We ran r2SCAN + spin-orbit coupling on Ag2ZnSiO4 in Pc (remark: The undoped crystal's own electrons and holes change the coefficient by 10 μV/K or more up to 10¹⁹ per cm³ at 900 K, and the second set's often at heavier doping and lower temperature too. Those values, of which some even have their sign reversed, hang on the gap, and on giving electrons and holes the same relaxation time. r2SCAN usually makes a gap too narrow. HSE06 gives these bands a gap of 2.18 eV; The holes are so heavy that they may hop rather than move in bands, which the calculation assumes) and found that its undoped Seebeck coefficient with scattering by density of states (600 K) is -774 μV/K and its undoped Seebeck coefficient with scattering by density of states (900 K) is -499 μV/K.

We ran r2SCAN + spin-orbit coupling on BaAs2P in C2/m (remark: The undoped crystal's own electrons and holes change the coefficient by 10 μV/K or more up to 10¹⁸ per cm³ at 600 K and up to 10¹⁹ at 900 K, and the second set's often at heavier doping and lower temperature too. Those values, of which some even have their sign reversed, hang on the gap, and on giving electrons and holes the same relaxation time. r2SCAN usually makes a gap too narrow. HSE06 gives these bands a gap of 0.91 eV) and found that its undoped Seebeck coefficient with scattering by density of states (300 K) is -454 μV/K, its undoped Seebeck coefficient with scattering by density of states (600 K) is -332 μV/K and its undoped Seebeck coefficient with scattering by density of states (900 K) is -289 μV/K.

We ran r2SCAN + spin-orbit coupling on Na2CS3 in C2/c and found that its undoped Seebeck coefficient with scattering by density of states (900 K) is -516 μV/K.

We ran r2SCAN + spin-orbit coupling on delafossite AgRhO2 in R-3m (remark: The undoped crystal's own electrons and holes change the coefficient by 10 μV/K or more up to 10¹⁸ per cm³ at 600 K and up to 10¹⁹ at 900 K, and the second set's often at heavier doping and lower temperature too. Those values, of which some even have their sign reversed, hang on the gap, and on giving electrons and holes the same relaxation time. r2SCAN usually makes a gap too narrow. HSE06 gives these bands a gap of 2.12 eV) and found that its undoped Seebeck coefficient with scattering by density of states (600 K) is -735 μV/K and its undoped Seebeck coefficient with scattering by density of states (900 K) is -506 μV/K.

We ran r2SCAN + spin-orbit coupling on CuNbN2 in R-3m (remark: The undoped crystal's own electrons and holes change the coefficient by 10 μV/K or more up to 10¹⁸ per cm³ at 600 K and up to 10¹⁹ at 900 K, and the second set's often at heavier doping and lower temperature too. Those values hang on the gap, and on giving electrons and holes the same relaxation time. r2SCAN usually makes a gap too narrow. HSE06 gives these bands a gap of 1.12 eV) and found that its undoped Seebeck coefficient with scattering by density of states (300 K) is 511 μV/K, its undoped Seebeck coefficient with scattering by density of states (600 K) is 256 μV/K and its undoped Seebeck coefficient with scattering by density of states (900 K) is 151 μV/K.

We ran r2SCAN + spin-orbit coupling on NaCuSe in P4/nmm (remark: The undoped crystal's own electrons and holes change the coefficient by 10 μV/K or more up to 10¹⁸ per cm³ at 600 K and up to 10¹⁹ at 900 K, and the second set's often at heavier doping and lower temperature too. Those values, of which some even have their sign reversed, hang on the gap, and on giving electrons and holes the same relaxation time. r2SCAN usually makes a gap too narrow. HSE06 gives these bands a gap of 1.16 eV) and found that its undoped Seebeck coefficient with scattering by density of states (300 K) is -874 μV/K, its undoped Seebeck coefficient with scattering by density of states (600 K) is -423 μV/K and its undoped Seebeck coefficient with scattering by density of states (900 K) is -270 μV/K.

We ran HSE06 + spin-orbit coupling on CoAuS2 in R-3m and found that its undoped Seebeck coefficient with scattering by density of states (600 K) is 704 μV/K and its undoped Seebeck coefficient with scattering by density of states (900 K) is 467 μV/K.

When Ag2MgTiSe4 in I-4 is calculated with r2SCAN + spin-orbit coupling (remark: The undoped crystal's own electrons and holes change the coefficient by 10 μV/K or more up to 10¹⁸ per cm³ at 900 K, and the second set's often at heavier doping and lower temperature too. Those values hang on the gap, and on giving electrons and holes the same relaxation time. r2SCAN usually makes a gap too narrow. HSE06 gives these bands a gap of 2.02 eV), the undoped Seebeck coefficient with scattering by density of states (600 K) is -54 μV/K and the undoped Seebeck coefficient with scattering by density of states (900 K) is -111 μV/K.